Simulation summary

[r2SCAN+rVV10//rev-vdW-DF2] the reaction MoO2(C2H5)Cl* → MoO2(C2H4)Cl* + H* on Mo(110) (remark: the same calculation in rev-vdW-DF2 missed its lab check): activation energy (Ea) relative to the adsorbed reactant state = 0.71 eV
[rev-vdW-DF2] CHCHCO(a) → CHCHC(a) + O(a) on the Rh(211) facet (remark: this method missed its lab check): activation energy (Ea) relative to the adsorbed reactant state = 0.88 eV
[RPBE//rev-vdW-DF2] CH3NC(CH3)NCH2(ads) → CH2NC(CH3)NCH2(ads) + H(ads) on Ni-terminated δ-Ni2Si(100) (axes b < a < c): activation energy (Ea) relative to the adsorbed reactant state = 1.39 eV, apparent activation barrier, referenced to the gas-phase reactant = -0.08 eV
[r2SCAN+rVV10//rev-vdW-DF2] surface reaction CH3CCCCH3_ads → CH3CC_ads + CH3C_ads at the Al/Ni-terminated (110) surface of NiAl (remark: the same calculation in rev-vdW-DF2 missed its lab check): activation energy (Ea) relative to the adsorbed reactant state = 1.31 eV
[r2SCAN+rVV10//rev-vdW-DF2] the reaction cyclo[CCCHCHCHCH]* → CHCHCHCHCC* on Mo/N-terminated β-Mo2N(001) (remark: the same calculation in rev-vdW-DF2 missed its lab check): activation energy (Ea) relative to the adsorbed reactant state = 1.43 eV
[r2SCAN+rVV10//rev-vdW-DF2] surface reaction chain-C6(ads) → 2 CCC(ads) on Ru(0001), chain-C6: a chain of bare carbon atoms (remark: the same calculation in rev-vdW-DF2 missed its lab check): activation energy (Ea) relative to the adsorbed reactant state = 1.33 eV
[RPBE//rev-vdW-DF2] the reaction C2H2* → CHC* + H* on Al-terminated Al3Ta(110): activation energy (Ea) relative to the adsorbed reactant state = 1.29 eV, apparent activation barrier, referenced to the gas-phase reactant = 0.13 eV
[RPBE//rev-vdW-DF2] the reaction SiCl3CH3* → SiCl2CH3* + Cl* on Si-terminated PtSi(011) (axes b < a < c) (remark: the reactant is unbound in this method, so this means little): activation energy (Ea) relative to the adsorbed reactant state = 0.85 eV
[RPBE//rev-vdW-DF2] reaction Ru(Me-amd)* → Ru* + Me-amd* on Ru/Si-terminated CsCl-type RuSi(110), Me-amd: N,N'-dimethylacetamidinate: activation energy (Ea) relative to the adsorbed reactant state = 0.99 eV
[RPBE//rev-vdW-DF2] surface reaction Co(CH2CHCH)(CO)3_ads → Co(CO)3_ads + CH2CHCH_ads at the Al/Co-terminated (110) surface of CoAl (remark: the program warned about an electronic state): activation energy (Ea) relative to the adsorbed reactant state = 0.04 eV
[optB88-vdW//rev-vdW-DF2] CH2(a) → CH(a) + H(a) on the Cu(111) facet (remark: the same calculation in rev-vdW-DF2 missed its lab check): activation energy (Ea) relative to the adsorbed reactant state = 1.00 eV
[RPBE//rev-vdW-DF2] elementary step Ta(NH3)Br* → Ta(NH2)Br* + H* on the N-terminated (10-11) surface of ε-phase TaN: activation energy (Ea) relative to the adsorbed reactant state = 0.67 eV
[optB88-vdW//rev-vdW-DF2] reaction Mo((CH3)3CN)(N(CH3)2)2* → Mo((CH3)3CN)(N(CH3)2)* + N(CH3)2* on Si-terminated tetragonal MoSi2(112) (remark: the same calculation in rev-vdW-DF2 missed its lab check; the barrier may be too low, as DFT didn't follow the whole path): activation energy (Ea) relative to the adsorbed reactant state = 0.21 eV
[rev-vdW-DF2] surface reaction Hf(HBr)(NH)_ads → Hf(NH)_ads + HBr_ads at the Hf/N-terminated (100) surface of HfN (remark: this method missed its lab check; the program warned about an electronic state; a pose with a barely broken bond is lower; a lower path, on which other bonds change too, may exist; a reactant or product has no intact minimum): activation energy (Ea) relative to the adsorbed reactant state = 0.57 eV
[RPBE//rev-vdW-DF2] CHCHCHCCH* → CHCHCH* + CHC* on Si-terminated NiSi2(111): activation energy (Ea) relative to the adsorbed reactant state = 1.17 eV
[rev-vdW-DF2] CH3OH* → CH3* + OH* on Si-terminated Mo3Si(110) (remark: this method missed its lab check): activation energy (Ea) relative to the adsorbed reactant state = 1.39 eV, apparent activation barrier, referenced to the gas-phase reactant = 0.64 eV
[optB88-vdW//rev-vdW-DF2] H-elimination step cyclo[CH2CH2CH2CH2CH2CH2CHCH]* → cyclo[CH2CH2CH2CHCH2CH2CHCH]* + H* on an IrAl(110) slab with Al/Ir termination (remark: the same calculation in rev-vdW-DF2 missed its lab check): activation energy (Ea) relative to the adsorbed reactant state = 1.35 eV, apparent activation barrier, referenced to the gas-phase reactant = -0.21 eV
[optB88-vdW//rev-vdW-DF2] SiBrN(CH3)2* → SiN(CH3)2* + Br* on the Si-terminated C54-TiSi2(111) surface (remark: the same calculation in rev-vdW-DF2 missed its lab check): activation energy (Ea) relative to the adsorbed reactant state = 0.46 eV
[RPBE//rev-vdW-DF2] the reaction C2H5* → CH3CH* + H* on Ir(211): activation energy (Ea) relative to the adsorbed reactant state = 0.12 eV
[optB88-vdW//rev-vdW-DF2] surface reaction SiHCl2(a) → SiCl2(a) + H(a) on the Si termination of TiSi(210) (unit cell axes b < c < a) (remark: the same calculation in rev-vdW-DF2 missed its lab check): activation energy (Ea) relative to the adsorbed reactant state = 0.58 eV
[r2SCAN+rVV10//rev-vdW-DF2] CH2CH* → CH2* + CH* reaction on aluminum-terminated γ-TiAl(110) (remark: the same calculation in rev-vdW-DF2 missed its lab check; the slab's lower magnetic state isn't used): activation energy (Ea) relative to the adsorbed reactant state = 0.85 eV
[RPBE//rev-vdW-DF2] reaction HiPr-amd* → iPr-amd* + H* on Co/Si-terminated CoSi2(110), HiPr-amd: N,N'-diisopropylacetamidine, iPr-amd: N,N'-diisopropylacetamidinate (remark: the reactant is unbound in this method, so this means little): activation energy (Ea) relative to the adsorbed reactant state = 0.50 eV
[optB88-vdW//rev-vdW-DF2] *RhCl2 → *RhCl + *Cl on the Al/Rh-terminated RhAl(110) facet (remark: the same calculation in rev-vdW-DF2 missed its lab check): activation energy (Ea) relative to the adsorbed reactant state = 0.33 eV
[r2SCAN+rVV10//rev-vdW-DF2] reaction Ru(chd)(CO)3* → Ru(chd)(CO)2* + CO* on Al-terminated RuAl(100), chd: 1,3-cyclohexadiene (remark: the same calculation in rev-vdW-DF2 missed its lab check; an adsorbed state has a lower form, perhaps behind a barrier; DFT didn't follow the whole path): activation energy (Ea) relative to the adsorbed reactant state = 0.28 eV